Calculated properties

Formula	Symmetry	Theory	Calculated band gap [eV]
EuAuP	I-4m2	DFT (PBEsol)	0.00